DFT results

Ga4Te2SeS [Cm] by DFT-LDA => harmonic mean of the directional hole effective masses 0.192 m0